Simulation summary

Formula  Space group  Case  Functional  Remark  Result  measured
bcc Fe  Im3̄m  substitutional W impurity, 1 out of 32  LDA  doubtful: it includes the strain energy of another functional's geometry  substitution energy -0.73 eV  -
In₇GaTe₈  C2  Cd-on-In substitution (site 5 of 5), 1 out of 14  SOGGA  -  substitution energy -0.05 eV  -
CaMnOS(100) surface  Cmc2₁  7.5 Å thick film  r2SCAN  not the ground state  largest spin moment on one atom 4.091 μB  -
In₄Sn₃O₁₂  P1  -  DSH  -  computed band gap 3.48 eV  In4Sn3O12 (R-3): optical gap 3.5 eV (rough estimate from transmission spectrum, degenerate n-type sputtered film, optical transmission)
Y₂CuGeBi  P6₃/mmc  -  HSE06  -  density of states within about 0.4 eV of the Fermi level 0.185 states/eV per atom  -
HfZr₂  P6/mmm  -  HISS  -  computed band gap 0.00 eV  HfZr2 (phase not stated): band gap 0 eV (a metal, no gap)
In2AlGaO6  Cm  -  rev-vdW-DF2  -  volume 12.6 Å³/atom  -
HfTi₃Ni₃Si₅  Pm  neutral Ti vacancy (next to 4 Ni, 6 Si and 2 Ti), 24-atom cell, chemical potentials of the pure elements  BEEF-vdW  doubtful: it includes the strain energy of another functional's geometry  formation energy 2.37 eV  -
Ti₄PdS₈  F4̄3m  neutral Ti vacancy, 52-atom cell, chemical potentials of the pure elements  PET-MAD-S 1.6 (machine-learned potential)  -  formation energy 5.40 eV  -
Zr₃PtPd₂Al₃(101̄0) surface  P6̄2m  17.9 Å thick film  r2SCAN  -  work function 3.59 eV  -
Ti₃Mo₂(0001) surface  R3̄m  4.6 Å thick film  HSE06  -  density of states within about 0.2 eV of the Fermi level 1.056 states/eV per atom  -
YIn3Ir4O14  R-3m  -  HSE06  -  computed band gap 0.00 eV  -
SrCa₅Zn₆  Cmmm  -  r2SCAN  -  volume 25.1 Å³/atom  -
Hf₄TiC₂N₃(010) surface  Immm  9.0 Å thick film  PBEsol  -  density of states within about 0.2 eV of the Fermi level 0.239 states/eV per atom  -
Ta₃NbB₄  Pm3̄m  -  HSE06  -  longitudinal speed of sound in a polycrystal 6.432 km/s; transverse speed of sound in a polycrystal 3.753 km/s; elastic Debye temperature 541.2 K  -
SbSeCl  R3̄m  2D sheet, thickness 1 layer  rVV10  -  mean electron effective mass 0.20 m_e  -
CoCu₅Al(112̄0) surface  R3m  3.8 Å thick film  r²SCAN+rVV10  doubtful: it includes the strain energy of another functional's geometry  surface energy 1.99 J/m2  -
Ba2TaRuO6  Fm-3m  Nb substituting for Ta, 1 in 4  MACE-MPA-0 (machine-learned potential)  -  substitution energy 0.96 eV  -
Ga₂Se₅  C2/m  -  rVV10  -  mean electron effective mass 0.17 m_e  -
Sb₄Se₃  R3̄m  -  vdW-DF3-opt1  -  computed gap between filled and empty levels 0.000 eV  -
Ba₂Rh₃PdSb₄  C222  -  r²SCAN+D3(BJ)-ATM  -  density of states within about 0.4 eV of the Fermi level 0.599 states/eV per atom  -
Sc₄Ru₃Ga(101̄0) surface  R3̄m  6.5 Å thick film  r2SCAN  -  work function 3.51 eV  -
MoCo₈  I4/mmm  neutral N interstitial defect, 27 atoms per supercell  PBEsol+DMFT  -  largest lasting moment of a d shell in the paramagnet 0.651 μB; largest instantaneous moment of a d shell 1.791 μB  -
Y₂MnGa₃(101̄0) surface  P6₃/mmc  14.3 Å thick film  HSEsol  -  work function 3.13 eV  -
CaVGe₃(101̄0) surface  P6₃/mmc  21.3 Å thick film  PBEsol  -  computed band gap 0.00 eV  -
Sc₅Co₄Ga(110) surface  P4/mmm  4.4 Å thick film  HSEsol  doubtful  work function 3.45 eV  -
SrNbIr(100) surface  P4/nmm  9.1 Å thick film  LDA  -  density of states within about 0.2 eV of the Fermi level 1.132 states/eV per atom  -
TaNb₂Al  P4/mmm  -  r²SCAN+rVV10  -  density of states within about 0.4 eV of the Fermi level 0.648 states/eV per atom  -
HfZrNi₄  F4̄3m  -  r²SCAN+rVV10  -  density of states within about 0.4 eV of the Fermi level 0.802 states/eV per atom  -
stishovite (SiO2)  P42/mnm  (100) surface, 8.4 Å film  PBEsol  -  ionization energy 8.65 eV  SiO2 (amorphous): ionisation energy 9.4 eV
EuHBr  P4/nmm  -  HSE06  -  largest spin moment on one atom 6.716 μB  -
Sb₃Se₂  R3̄m  -  optB88-vdW  -  density of states within about 0.4 eV of the Fermi level 0.495 states/eV per atom  -